Compound & Functional & Remark & Spin moment of Dy [μB] & lab value \\
\hline
hcp dysprosium & revPBE+D3 & 4f moments left out & 0.00 & ordered moment = 10 μB (hcp, for Dy, approximate) \\